Compound, Method, Work of separation [J/m²], Shortest distance across [Å], Interface dipole [eV]
R-3m KHoS2 (10-14)/I4/mmm Bi2O2Se (103) interface, r2SCAN+rVV10, 1.04, 2.24, -0.219